Computed values

Q: What does RPBE on r²SCAN+rVV10 geometries give for a shorted capacitor of tetragonal (P4mm) KNbO3 (001) between Ru-ended RuAl(001) electrodes (17 cation planes thick, ending in NbO2, CsCl-type RuAl strained to fit the film, abrupt single-domain model) (remark: the same calculation in HSE06 missed its lab check; the electrode is strained by up to 5.8%; sensitive to the k-mesh; carriers spilled into the film in r2SCAN+rVV10, so barriers and fields reflect a pinned band edge, not the interface)?
A: The electron barrier height for polarization directed away from the interface is 0.36 eV, the electron Schottky barrier height with polarization pointing toward the interface is -0.41 eV, the hole barrier Φh at the interface with negative bound polarization charge is 1.27 eV and the hole Schottky barrier height with polarization pointing toward the interface is 2.05 eV.

Task: estimate the r2SCAN result for N on O's site in HfZrO4 (Pc) (polar orthorhombic phase, Hf and Zr in alternate (001) planes, charge -1, on the O site with 2 Hf at 2.12 to 2.24 Å and 2 Zr at 2.15 to 2.26 Å, atom: Hf with 6 O at 2.05 to 2.25 Å and 1 N at 2.09 Å, 2.1 Å from the defect).
Answer: ground-state Bader charge of Hf 2.61 e and Δq_Bader(Hf) relative to the pristine bulk -0.05 e

Q: What does r2SCAN give for the (Hᵢ + Ge_{Ga}) complex in monoclinic Ga₂O₃ (charge 0, at a 4-fold site of Ga, C1 symmetry, local vibrational mode: the 2nd highest of 3, mainly a stretch of Ga-H)?
A: The harmonic frequency ω is 1384 cm-1 and the harmonic vibrational frequency of the deuterated defect (H → D) is 1010 cm-1.

Q: What does DD-PBE0 give for an O vacancy holding one H in amorphous InGaZnO4 (cooled at 3 K/ps) (remark: a learned potential made the glass; not checked against measurements; in r2SCAN it would probably ionise first at some sites)?
A: The standard deviation over sites of the lowest single-hop migration barrier for H moving between metal atoms, charge state +1 is 0.71 eV and the std. dev. over sites of the lowest single-hop barrier, H from metal to hydroxyl, charge +1 is 0.28 eV.

Q: What does ωB97M-V//ωB97X-D3(BJ) give for an intermediate local minimum on the gas-phase silylation path from Ir(CH₂CHCH₂)(CO)₃ + Si₂H₆ to Ir(SiH₃)(CO)₃ + SiH₃CH₂CHCH₂ (spin singlet, Ir-C retained and Ir-Si formed, other reacting bonds absent) (remark: not checked against measurements)?
A: The ΔH_298 with respect to the isolated reactants is -91.1 kJ mol⁻¹.

Task: estimate the PBEsol result for O grain-boundary diffusion in the Σ = 11 (113)[1-10] symmetric tilt GB of FCC Cu (remark: the same calculation in r2SCAN missed its lab check).
Answer: E_seg relative to the most stable bulk Cu site (negative = bound) -0.73 eV

Q: What does r²SCAN+rVV10 give for TiO₂ (anatase, 16 f.u.) with Ti partially replaced by 1 Sc and 1 Ta (stress-free orthorhombic cell (Pmm2), most stable ordering examined) (remark: not checked against measurements)?
A: The average Ti–ligand bond length is 1.948 angstrom, the Ti effective coordination number is 5.9, the average Sc–ligand bond length is 2.046 angstrom, the Sc effective coordination number is 5.9, the average Ta–ligand bond length is 1.963 angstrom and the Ta effective coordination number is 5.9.

Q: What does rev-vdW-DF2//r²SCAN+rVV10 give for the reaction AlCl3 → AlCl2* + Cl* at a full inhibitor layer of butanethiol (bound by BuSH → C4H9* + S* + ½ H2; 2.7 per nm²), less one molecule per cell, on clean (110) facet of W (A = 1.48 nm² per cell) (remark: not checked against measurements; other bonds change too)?
A: The reaction energy from the separated reactants to the adsorbed products is -2.70 eV.

Task: estimate the PBEsol result for monoclinic (P21/c) ZrO2 with La on 6.25% of the cation sites and compensating vacancies on 1.56% of the O sites (clamped to the polar phase's (111) plane at +1% biaxial strain, in its own lowest orientation, one quasi-random Zr30La2O63 cell) (remark: not checked against measurements).
Answer: minimum pseudocubic lattice parameter 4.976 angstrom, pseudocubic lattice parameter bpc, with apc ≤ bpc ≤ cpc 5.127 angstrom and maximum pseudocubic lattice parameter 5.332 angstrom

Task: estimate the RPBE//r²SCAN+rVV10 result for the reaction GeH4(g) → GeH3* + H* (dissociative adsorption) at the two atoms of the upper terrace's last dimer (bare Si and bare Si) on Si(001)-(2×1) with SB steps having rebonded edges and H passivation away from the reaction site (A = 4.73 nm² per surface cell) (remark: r2SCAN+rVV10 missed its lab check on barriers).
Answer: activation barrier relative to the adsorbed state 0.28 eV, relative energy of the transition state (zero = separated reactants) 0.34 eV, activation energy for the back reaction 2.26 eV and Ea,overall (largest energy increase from any state to a later one) 0.34 eV

Q: What does r²SCAN+rVV10 give for a Cl atom (bonded to 3 Ru of the surface) of reacted SiHCl3 (split into Cl2Si (on Ru), H (on Ru) and Cl (on Ru)) on uncovered (0001) face of ruthenium (areal coverage of 0.99 per square nanometer) (remark: other products may be lower)?
A: The smallest r(Cl–Ru) to a substrate atom is 2.46 angstrom, the largest Cl(adsorbate)–Ru(surface) bond distance is 2.48 angstrom and the height above the topmost non-hydrogen atom of the adsorbate-free surface is 1.9 angstrom.

Q: What does r²SCAN on r²SCAN+rVV10 geometries give for a C atom (bonded to H and 2 C, and to Si of the surface; one of 2 alike) of intact adsorbed pyridine on clean β-Si₃N₄(0001) slab (areal coverage of 0.67 per square nanometer) (remark: the surface is metastable, as it has a lower form)?
A: The ground-state Bader charge of C is -0.67 e, the final-state Bader charge of C, including the core-hole charge is -1.33 e, the Bader electrons gained by the adsorbate upon core-hole creation (overestimates the charge transfer) is 0.49 and the CLS_max − CLS_min for C 1s over like atoms (initial state) is 0.30 eV.

Q: What does optB88-vdW//rev-vdW-DF2 give for Si₃H₈ adsorbed on the Cl-precovered Si-terminated C54-TiSi₂(111) surface (10.3 Cl/nm²) (in-plane cell area 1.36 nm²) (remark: the same calculation in rev-vdW-DF2 missed its lab check on clean surfaces; the surface itself rearranges; the layer rearranges into a lower form than its reference; an adsorbed state may be short-lived; it may split as it lands; the layer has a lower arrangement that the search missed; may include a further rebuilding of the surface; it binds differently on the clean surface)?
A: The change in E_ads with respect to the pristine surface (positive = less strongly bound) is 0.20 eV.

Q: What does PBE0-D3(BJ)//ωB97X-D3(BJ) give for the vapor-phase elimination of atomic I from SiFI to give SiF (remark: not checked against measurements)?
A: The bond strength (BDE, 0 K) is 3.12 eV.

Task: estimate the r²SCAN-D4//ωB97X-D3(BJ) result for gaseous YCl2(OMe) (name: dichloro(methoxo)yttrium) (remark: not checked against measurements).
Answer: vertical IE 9.78 eV, adiabatic ionization energy 9.46 eV, vertical electron affinity (VEA) 1.04 eV, adiabatic electron affinity 1.15 eV and E(neutral) − E(anion) at the anion's equilibrium geometry 1.31 eV

Q: What does RPBE//rev-vdW-DF2 give for the reaction Ru(CH2C(CH)CH2)(CO)3* → Ru(CO)3* + CH2C(CH)CH2* on Ru/Si-terminated CsCl-type RuSi(110)?
A: The forward barrier Ea,fwd, referenced to the adsorbed reactant is 0.88 eV.

Task: estimate the r2SCAN result for an In atom (neighbours O at 2.07, 2.09, 2.11, 2.15 and 2.34 Å; nearest metal Ga at 3.10 Å; 6.45 Å from the defect) at an O vacancy holding one H (charge 0; as H on metal; the missing O was bonded to 1 In and 2 Ga; nearest metals Ga at 1.9 Å, Ga at 1.9 Å, Zn at 3.0 Å, Ga at 3.1 Å and Ga at 3.2 Å) in amorphous mixed oxide of indium, gallium and zinc in the atomic proportions 1:2:1 (remark: not checked against measurements; a learned potential made the glass; this method's Ga and In couplings were 30 to 70% too small in two measured radicals; the isotropic part lacks core polarization; this form is never the stable one in HSE06).
Answer: ¹¹⁵In isotropic hyperfine coupling constant 204 MHz, ¹¹⁵In HFCC (smallest-magnitude principal component) 188 MHz, principal hyperfine parameter Aii of ¹¹⁵In (second largest in magnitude) 190 MHz and ¹¹⁵In hyperfine coupling tensor principal component (largest in magnitude) 234 MHz

Q: What does PBEsol give for polar orthorhombic Hf₀.₅Zr₀.₅O₂ (space group Pca2₁) ((111)-oriented film, ε = +3% (biaxial), one Hf₁₆Zr₁₆O₆₄ special quasirandom structure, monodomain, x1 along the long cell axis, x3 along P referenced to fluorite) (remark: not checked against measurements)?
A: The stiffness matrix element C44 is 74 GPa, the stiffness matrix element C55 is 46 GPa and the stiffness matrix element C66 is 93 GPa.

Q: What does PBE0-D3(BJ) give for gaseous MoCl5(NH2)?
A: The permanent electric dipole moment is 3.44 D, the HOMO energy, E_HOMO is -8.43 eV, the calculated E_LUMO − E_HOMO is 3.16 eV, the ZPE is 87.9 kJ mol⁻¹, the S⦵(298 K) is 435 J/(mol K) and the harmonic vibrational frequency of the most intense IR band is 391 cm-1.

Q: What does HSE06-D3(BJ)//r²SCAN+rVV10 give for the reaction 2 Sb (top layer) → Sb2(g) + a dimer vacancy (desorption of a group V dimer) at the two atoms of one dimer (bare Sb and bare Sb) on unpassivated, adsorbate-free Si(001) surface, 2×1 (A = 2.36 nm² per surface cell) (remark: not checked against measurements; a spin crossing wasn't calculated; its electronic state is in doubt; no saddle was found)?
A: The forward activation energy is 6.42 eV.

Q: What does r2SCAN give for an O atom (bonded to 1 In, 1 Ga and 1 Zn; 2.65 Å from the defect) at interstitial H (charge -1; as H on metal; nearest metals In at 1.9 Å, In at 2.0 Å, In at 2.2 Å, Zn at 2.9 Å and Ga at 3.2 Å) in amorphous mixed oxide of indium, gallium and zinc in the atomic proportions 2:2:1 (remark: not checked against measurements; a learned potential made the glass; usually not the lowest form at this charge; without the cell's charged background, about 0.2 eV higher per unit of positive charge; with the core hole its sign may differ)?
A: The initial-state ΔBE(O 1s) vs. the O mean in the defect-free film is -0.68 eV and the O 1s binding energy shift in the initial-state approximation, relative to the same atom without the defect is -0.29 eV.

Q: What does rev-vdW-DF2//PBE0-D3(BJ) give for the gas-phase reaction SiF(CH3)3 → SiF(CH3)2 + CH3 (remark: not checked against measurements)?
A: The enthalpy change for the reaction at 298 K is 378.1 kJ mol⁻¹.

Task: estimate the LAK on r²SCAN geometries result for an H atom (neighbours Ga at 1.61 Å (which has 4 O), Ga at 1.75 Å (4 O); nearest O at 2.38 and 2.44 Å) at an O vacancy holding one H (charge 0; as H on metal; the missing O was bonded to 3 Ga; nearest metals Ga at 1.6 Å, Ga at 1.9 Å, Ga at 2.3 Å, Ga at 3.4 Å and Ga at 3.6 Å) in amorphous indium-gallium oxide (1:5 In:Ga) (remark: a learned potential made the glass; this form is never the stable one in HSE06).
Answer: s-projected atomic spin population (PAW sphere) 0.003 electrons

Task: estimate the G0W0@r²SCAN + r²SCAN+rVV10 relaxation energies result for Sb on Mo's site in 2H-MoSe2 (P63/mmc) (remark: not converged with the cell's size; not checked against measurements).
Answer: acceptor ionization energy (-1/0) 0.46 eV